According to optB88-vdW//rev-vdW-DF2, Al(CH<sub>2</sub>CHCH<sub>2</sub>) on Al-terminated Ni<sub>2</sub>Al<sub>3</sub>(10-11) (remark: the same calculation in rev-vdW-DF2 missed its lab check) has a reaction energy of formation from solid aluminum, gaseous CH<sub>4</sub> and gaseous H<sub>2</sub> of 2.03 eV.
According to DFT (r2SCAN), interstitial hydrogen near the interface of a HfO<sub>2</sub> layer on Ga-terminated GaAs(001) (4.4 Å into the amorphous HfO2 from interface 2, the lower cation-terminated (001) face of GaAs against HfO2, bonded to 1 O at charge +1, bonded to 2 Hf at charge -1) (remark: one site in one model; shallow levels aren't counted; includes a wider rearrangement of the stack) has a stable charge state across the GaAs band gap of 1 e.
At the HSE06 on r²SCAN+rVV10 geometries level, polar orthorhombic (Pca21) Hf<sub>0.5</sub>Zr<sub>0.5</sub>O<sub>2</sub> with Er on 6.25% of the cation sites and compensating vacancies on 1.56% of the O sites ((001) film at -2% biaxial strain, one quasi-random Hf15Zr15Er2O63 cell, uniform polarization reversal through the tetragonal structure) (remark: 4f levels left out) shows a calculated band gap (at the transition state) of 5.3 eV.
According to r²SCAN molecular dynamics, the recoil ejection of TiO4 from the surface of O-modified TiN(100) (8.4 O nm⁻² added to the bare surface) (kick along the outward normal to the group TiO4 as a whole with ligands that it shared with its neighbours, which has 1 Ti-N and 4 O-Ti bonds to the surface and whose Ti lies 0.25 Å below the highest atom, 0.71 nm² cell at 0 K, one trajectory after a recoil of 29.64 eV) has a force on TiO<sub>4</sub> at 114.72 fs (positive back toward the surface) of 0.57 eV/Å.